DFT results

WC gives Sc4RhAu2Ga (space group R-3m) (6 GPa) a near-Fermi-level density of states (DOS, window half-width ≈ 0.2 eV) of 0.651 states/eV per atom.